formula	space group	case	method	average DOS within approximately ±0.4 eV of the Fermi level [states/eV per atom]
Ta5Nb3C4	Cm	W substituting for Nb (site 1 of 3), 16.7% W	vdW-DF3-opt2	0.348
YPt2Cu	P4/mmm	Ag_Pt, sublattice concentration 1/16	DFT-r2SCAN	0.219
Pt2PdGe	Fmmm	Ge_Pd⁰, calculated in a cell of 32 atoms	DFT-r2SCAN	0.390
Sc2Ta3C4	C2/m	-	DFT-HSE06	0.242